* TiSi2 (space group Cmcm), titanium atoms randomly occupying silicon lattice sites, defect-to-lattice-site ratio 12.1:100, corresponding to 18% of the silicon positions: DFT (PBEsol) (remark: a cell changed shape, which a film might not allow) typical spacing from one titanium atom to the closest other titanium atom 2.70 Å, typical distance d(Ti–Si) to the closest Si atom 2.55 Å, typical spacing from one silicon atom to the closest other silicon atom 2.48 Å
* Al3Ti (space group I4/mmm), antisite disorder, D022 structure, long-range order parameter 0.89, where 1 is ordered and 0 random: DFT (PBEsol) typical spacing from one titanium atom to the closest other titanium atom 3.81 Å, typical distance d(Ti–Al) to the closest Al atom 2.70 Å, typical spacing from one aluminum atom to the closest other aluminum atom 2.71 Å